{"compound": "Cd5TeSe4(11-20) surface", "space_group": "R3m", "method": "r²SCAN+rVV10", "valence band maximum below the vacuum level [eV]": 5.75}